According to DFT-r2SCAN, the (01-12) surface of FeCo4Ga (P3m1) has a surface energy per unit area of 2.13 J/m^2.

According to DFT-r2SCAN, the wurtzite-derived N4WZn3 (110) surface has a surface energy per unit area of 1.03 J/m^2.

According to r2SCAN+rVV10, the rhombohedral Mg4NaP3 (0001) surface (R-3m) has a surface energy per unit area of 0.52 J/m^2.

According to DFT-r2SCAN, the trigonal AgGa2NaO4 (01-13) surface (P-3m1) has a surface energy per unit area of 0.96 J/m^2.

According to DFT-r2SCAN, the monoclinic C2O6Ti (011) surface (P2_1/c) has a surface energy per unit area of 0.60 J/m^2.

According to DFT-r2SCAN, the orthorhombic GaLaO3 (101) surface (remark: perhaps lowered by a distortion) has a surface energy per unit area of 1.41 J/m^2.

At the DFT-r2SCAN level, the monoclinic CaGeN (110) surface (C2/m) shows a surface energy per unit area of 0.53 J/m^2.

According to r2SCAN+rVV10, the tetragonal HfPd15Sn4 (112) surface (P4/mmm) has a surface energy per unit area of 1.91 J/m^2.